Calculated properties

compound	space group	functional	result
V2Mo3Cr intermetallic	#65	DFT-r2SCAN	first-neighbor distance r(Mo–Cr) 2.61 Å; first-neighbor distance r(V–Mo) 2.63 Å
La2Au2In3 intermetallic	#12	DFT-r2SCAN	first-neighbor distance r(Au–In) 2.84 Å; shortest In–In distance 2.95 Å; first-neighbor distance r(La–Au) 3.20 Å